Calculated properties

## Mn2AlCr3Se8 [R-3m]
r2SCAN results
mean on site force constant (Mn): 104 N/m
mean on site force constant (Al): 112 N/m
mean on site force constant (Cr): 167 N/m
mean on site force constant (Se): 128 N/m

## Ti6Pd7Al16 [Fm-3m]
r2SCAN results
mean on site force constant (Ti): 114 N/m
mean on site force constant (Pd): 157 N/m
mean on site force constant (Al): 141 N/m

## (H3O)2KAlF6 [Pa-3]
r2SCAN results
mean on site force constant (K): 45 N/m
mean on site force constant (Al): 397 N/m
mean on site force constant (O): 649 N/m
mean on site force constant (H): 194 N/m
mean on site force constant (F): 134 N/m

## Cs2B6H6 [Fm-3m]
r2SCAN results
mean on site force constant (Cs): 26 N/m
mean on site force constant (B): 429 N/m
mean on site force constant (H): 139 N/m